{"compound": "Sc2Zn2SiGe", "space_group": "No. 187", "method": "PBEsol", "calculated density [g cm⁻³]": 5.411, "average nearest-neighbor distance [Å]": 2.565, "unit-cell edge length a [Å]": 4.154, "cell parameter along the c axis [Å]": 6.599, "mean Sc-site bond distance (CN = 12) [Å]": 2.911}
{"compound": "CdHgZn3S5", "space_group": "No. 160", "method": "r2SCAN", "calculated density [g cm⁻³]": 5.070, "average nearest-neighbor distance [Å]": 2.388, "unit-cell edge length a [Å]": 3.934, "cell parameter along the c axis [Å]": 49.07, "mean S-site bond distance (CN = 4) [Å]": 2.429}
{"compound": "C10H10AuN2Te8", "space_group": "P-1", "method": "r2SCAN+D3(BJ)", "calculated density [g cm⁻³]": 4.127, "average nearest-neighbor distance [Å]": 1.458, "unit-cell edge length a [Å]": 8.161, "lattice parameter b [Å]": 8.791, "cell parameter along the c axis [Å]": 17.17, "first-shell ⟨d⟩ at the Te site [Å]": 2.102}
{"compound": "InMnVH6", "space_group": "No. 149", "method": "PBEsol", "calculated density [g cm⁻³]": 4.215, "average nearest-neighbor distance [Å]": 1.749, "unit-cell edge length a [Å]": 4.183, "cell parameter along the c axis [Å]": 5.894, "mean H-site bond distance (CN = 2) [Å]": 1.735}
{"compound": "CuAg3Si2Se6", "space_group": "P1", "system": "at 6 GPa", "method": "PBEsol", "calculated density [g cm⁻³]": 6.276, "average nearest-neighbor distance [Å]": 2.328, "minimum first-shell distance around Si [Å]": 2.212, "longest Si bond length in the first coordination shell [Å]": 2.381, "volumetric strain [%]": -12.22}
{"compound": "krypton", "space_group": "No. 229", "method": "HSE06+D3", "calculated density [g cm⁻³]": 2.514, "average nearest-neighbor distance [Å]": 4.158, "unit-cell edge length a [Å]": 4.802, "closest interatomic contact involving krypton [Å]": 4.158, "observed": "Kr (solid, Fm-3m): density 2.801 g/cm³ (solid at the melting point)"}
{"compound": "PbZnSTe", "space_group": "No. 119", "method": "r2SCAN", "calculated density [g cm⁻³]": 6.851, "average nearest-neighbor distance [Å]": 2.644, "unit-cell edge length a [Å]": 6.124, "cell parameter along the c axis [Å]": 11.17, "mean Zn-site bond distance (CN = 6) [Å]": 2.885}
{"compound": "Ni2AgSn6", "space_group": "No. 12", "method": "r2SCAN", "calculated density [g cm⁻³]": 8.007, "average nearest-neighbor distance [Å]": 2.665, "unit-cell edge length a [Å]": 12.94, "lattice parameter b [Å]": 4.189, "cell parameter along the c axis [Å]": 9.142, "interaxial angle β in the conventional cell [degrees]": 128.3}
{"compound": "Zr6GeBi2", "space_group": "No. 189", "system": "P-62m ordered phase, 42% dissimilar pairs", "method": "r2SCAN", "calculated density [g cm⁻³]": 8.384, "average nearest-neighbor distance [Å]": 2.898, "unit-cell edge length a [Å]": 7.671, "cell parameter along the c axis [Å]": 8.068}
{"compound": "Co2Cu2Ni3", "space_group": "No. 160", "method": "PBEsol", "calculated density [g cm⁻³]": 9.394, "average nearest-neighbor distance [Å]": 2.447, "unit-cell edge length a [Å]": 2.461, "cell parameter along the c axis [Å]": 42.57, "mean Cu-site bond distance (CN = 12) [Å]": 2.489}
{"compound": "Mg5NiIn", "space_group": "P4/mmm", "method": "r2SCAN", "calculated density [g cm⁻³]": 3.454, "average nearest-neighbor distance [Å]": 2.774, "unit-cell edge length a [Å]": 4.473, "cell parameter along the c axis [Å]": 7.091, "mean Ni-site bond distance (CN = 8) [Å]": 2.649}
{"compound": "MnCo2Pd5", "space_group": "No. 65", "method": "PBEsol", "calculated density [g cm⁻³]": 10.82, "average nearest-neighbor distance [Å]": 2.664, "unit-cell edge length a [Å]": 5.351, "lattice parameter b [Å]": 7.522, "cell parameter along the c axis [Å]": 5.375, "mean Pd-site bond distance (CN = 12) [Å]": 2.675}